YMg5 (P6/mmm) | DFT (r2SCAN) | V_zz at the Y nucleus: 2.58 ×10²¹ V/m² | Y quadrupolar asymmetry parameter η_Q: 0.00
NdSmBr5 (P2_1/m, No. 11) | r²SCAN+rVV10 | shortest Sm–Br distance: 2.91 angstrom | shortest Nd–Br distance: 2.99 angstrom
CsRb2InAs2 (Ibam, No. 72) | r²SCAN+rVV10 | 5p orbital population per Cs atom (occupied states): 5.9 | band center ε_5p − E_VBM of occupied Cs states: -9.66 eV | 4p orbital population per Rb atom (occupied states): 6.0 | band center ε_4p − E_VBM of occupied Rb states: -12.09 eV | 5s orbital population per In atom (occupied states): 1.1 | band center ε_5s − E_VBM of occupied In states: -5.17 eV
WPd8 (I4/mmm, No. 139) | DFT (r2SCAN) | shortest Pd–Pd bond length: 2.67 angstrom | shortest W–Pd distance: 2.70 angstrom